Computed values

crystal & theory & remark & electronic reaction energy [eV] & reaction free energy with each gas at 1 bar (200 °C) [eV] & reaction free energy with each gas at 1 bar (300 °C) [eV] & reaction free energy with each gas at 1 bar (400 °C) [eV] \\
\hline
reaction Ru(C2H5)Cp(CO)2(g) + 2 CH3OH(g) → Ru(s) + 7/2 C2H4(g) + 2 HCHO(g) + 2 CO(g) & rev-vdW-DF2 & this method missed its lab check, putting depositions too far uphill & 4.87 & 1.08 & 0.39 & -0.28 \\